DFT results

Compound	System	Theory	Remark	Result
reduced-density amorphous InGaZnO4 (ρ = 5.53 g cm⁻³)	O atom (of a hydroxyl; neighbours In at 2.26 Å (which has 6 O), In at 2.30 Å (6 O), In at 2.46 Å (6 O); H at 0.970 Å; 0.97 Å from the defect) at interstitial H (charge -1; as a hydroxyl; nearest metals In at 2.5 Å, In at 2.7 Å, Zn at 2.7 Å, In at 2.7 Å and In at 2.9 Å)	r2SCAN ΔSCF	a learned potential made the glass; metals trap two of the electrons, and in HSE06 such forms are almost never as stable as charge +1; includes a lasting rearrangement of the glass; without the cell's charged background, about 0.2 eV higher per unit of positive charge	ΔBE(O 1s) relative to the O mean in the defect-free film 0.70 eV
a-SiO2 with OH coverage of 4.1 nm⁻²	O atom (in C3H8ClOSi; bonded to H and Si; donating an H bond to O) of the adsorbed product of the step O-Si(nPr)Cl2* + H2O → O-Si(nPr)Cl(OH)* + HCl (earlier: Si(nPr)Cl3 binds at O-H and loses Cl as HCl), adsorption density 0.69 nm⁻²	PBEsol ΔSCF on r2SCAN+rVV10 geometries	not checked against measurements; one small patch, and a learned potential made the glass; the surface is metastable, as it has a lower form; the product may have lower forms	XPS chemical shift of O 1s vs. O bonded to 2 H in H2O(g) -1.77 eV